First-principles data

- MgLa₂ZrO₆ (R3̄, #148), +1.5% (0001) biaxial strain, out-of-plane dimension fixed: PBEsol strong-absorption onset (α = 10 μm⁻¹) 4.597 eV, optical reflectivity at a wavelength of 589 nm 15.79 %, refractive index at a wavelength of 589 nm 2.318, extinction coefficient at 589 nm 0.000, refractive index at a wavelength of 193 nm 2.523, extinction coefficient at 193 nm 1.087
- Ga₇P₂As₃Sb₂ (Cm, #8): r²SCAN-L strong-absorption onset (α = 10 μm⁻¹) 1.900 eV, optical reflectivity at a wavelength of 589 nm 42.41 %, refractive index at a wavelength of 589 nm 4.500, extinction coefficient at 589 nm 1.003, refractive index at a wavelength of 193 nm 1.053, extinction coefficient at 193 nm 2.530
- Ag₃CuS₂ (I4₁/a, #88), (001) biaxial strain, ε = -1.6%: DD-r²SCANH strong-absorption onset (α = 10 μm⁻¹) 2.541 eV, optical reflectivity at a wavelength of 589 nm 28.80 %, refractive index at a wavelength of 589 nm 3.306, refractive index at a wavelength of 193 nm 1.969, extinction coefficient at 193 nm 1.664
- chalcopyrite CdGeP₂, (110) biaxial strain, ε = +0.8%: r2SCAN strong-absorption onset (α = 10 μm⁻¹) 2.060 eV, optical reflectivity at a wavelength of 589 nm 41.10 %, refractive index at a wavelength of 589 nm 4.482, extinction coefficient at 589 nm 0.621, refractive index at a wavelength of 193 nm 1.520, extinction coefficient at 193 nm 2.449 [measured: unstrained CdGeP2 (chalcopyrite, I-42d): refractive index = 3.15 (at 10600 nm)]